The reaction LaBr2* + F* → La vacancy + LaFBr2(g) at a top La atom (originally bonded to 9 F) on (0001) LaF3 (lateral cell area of 1.33 nm²) was studied in r2SCAN+rVV10 (remark: not checked against measurements), where its energy change on desorption of the etch product equals 6.66 eV.

Within rev-vdW-DF2//r2SCAN+rVV10, the reaction Hf(CF3COO)* + 3 F* → Hf vacancy + HfF3(CF3COO)(g) at a top Hf atom (originally bonded to 6 F) on HfF4(100) (1.52 nm² cell) (remark: not checked against measurements) is found to have an energy change on desorption of the etch product of 3.02 eV.

Within rev-vdW-DF2//r2SCAN+rVV10, the reaction Al(en)* + 3 F* → Al vacancy + AlF3(en)(g) (en = ethylenediamine) at a top Al atom (originally bonded to 5 F) on α-AlF3(01-12) at the pentacoordinated surface site (lateral cell area of 1.92 nm²) (remark: not checked against measurements) is found to have an energy change on desorption of the etch product of 5.83 eV.

The reaction Hf(THF)2* + 4 Cl* → Hf vacancy + HfCl4(THF)2(g) at a top Hf atom (originally bonded to 4 O and 3 Cl) on chlorinated monoclinic HfO2(-111), with 9.2 Cl per nm² (1.31 nm² cell) was studied in RPBE//r2SCAN+rVV10 (remark: not checked against measurements; a state may be metastable; crowded by its periodic images; includes the strain of a crowded layer; may include a rearrangement of the surface), where its energy change on desorption of the etch product equals -0.22 eV.